First-principles data

* uncovered GaAs (110) crystal face, etch step *GaBr + Br2(g) → *GaBr-Br + Br (on 1 As), where Br is shared with Ga (Br2 splitting its Br-Br bond; once the site has reacted with 1 Br2), supercell cross-section 1.35 nm²: r²SCAN+rVV10 (remark: the molecule first splits at other atoms; the saddle covers only a later part of the step; so low a frequency is only rough) lower bound on the transition state's imaginary frequency 85 cm-1
* aminated m-HfO$_2$(001) (bridging NH$_2$: 3.8 nm⁻², bridging OH: 3.8 nm⁻²), band of the O-H stretch of hydrogen-bonded OH bonded to three Hf (one mode per cell) at the reacting site after the step N-H* + HfCl4 → N-HfCl3* + HCl, supercell cross-section 1.1 nm²: DFT (PBEsol) (remark: such values missed their lab check in r2SCAN+rVV10; the product may have lower forms) harmonic wavenumber 3336 cm-1
* amorphous mixed oxide of indium, gallium and zinc in the atomic proportions 2:1:3, In atom (bonded to 5 O; to 6 O without the defect; 2.56 Å from the defect) at an O vacancy (charge 0; the missing O was bonded to 2 In and 1 Zn; nearest metals In at 2.0 Å, Zn at 2.3 Å, In at 2.6 Å, Zn at 2.6 Å and In at 3.0 Å): r2SCAN meta-GGA (remark: not checked against measurements; a learned potential made the glass; it may ionize in a larger cell; with the core hole its sign may differ) initial-state In 1s binding-energy shift (relative to its element's mean in the defect-free film) 0.49 eV, initial-state In 1s binding-energy shift (relative to the same atom without the defect) 0.32 eV
* Zr-site Al near the a-ZrO$_2$/a-Al$_2$O$_3$ interface, a-ZrO$_2$ side, 1.3 Å from interface 1, site with 7 O nearest neighbors: HISS (remark: one site in one model; involves a charge at which the stack's own anions bond to each other; not converged with the cell's size; the same calculation in HSE06 missed its lab check) transition level above valence band of amorphous ZrO2 (+2/+1) 1.51 eV, transition level above valence band of amorphous ZrO2 (+1/-1) 2.29 eV
* Ga$_2$O$_3$ in the amorphous phase, O atom (of a hydroxyl; neighbours Ga at 1.88 Å (which has 4 O), Ga at 1.94 Å (5 O); H at 0.976 Å; 0.98 Å from the defect) at interstitial H (charge +1; as a hydroxyl; nearest metals Ga at 2.5 Å, Ga at 2.5 Å, Ga at 2.8 Å, Ga at 2.9 Å and Ga at 3.2 Å), broadening = 1 eV, energy calibrated to expt. ZnO peak: r²SCAN with half a core hole (remark: not checked against measurements; a learned potential made the glass; includes a lasting rearrangement of the glass) peak cross-section of the O K-edge absorption (1st of 3 peaks) 0.84 Mb, peak cross-section of the O K-edge absorption (2nd of 3 peaks) 1.53 Mb, peak cross-section of the O K-edge absorption (3rd of 3 peaks) 0.68 Mb
* the reaction Ru(Me-amd)2(CO)2* → Ru(CH3NC(CH3)NCH2)(Me-amd)(CO)2* + H* on Ru(0001) precovered with 12.6 Si per nm², 1.59 nm² cell, Me-amd: N,N'-dimethylacetamidinate: rev-vdW-DF2 (remark: this method missed its lab check on clean surfaces' barriers; the layer has a lower arrangement that the search missed; the surface itself rearranges; the search may have missed a lower arrangement of the layer) energy of the transition state relative to the gas-phase reactant -0.36 eV
* insertion AlH(CH$_3$)$_2$(g) + GeH$_2$(g) → Al(GeH$_3$)(CH$_3$)$_2$(g): PW6B95-D3(BJ)//ωB97X-D3(BJ) reaction enthalpy at 298 K -183.7 kJ/mol
* Si–N bond cleavage by aqueous HF$_2$⁻ in the silicon nitride cluster model SiF$_3$-N(SiH$_3$)$_2$, 2 additional explicit water molecules, 1 M etchant, associative pathway, not the lowest path found: PBE0-D3(BJ)/SMD//B3LYP-D4 (remark: this method missed its lab check; ωB97M-V's Si-N barriers are far below those from measured etch rates) Gibbs energy barrier at 25 °C (largest rise from the reactants or any minimum reached first) 37.2 kJ/mol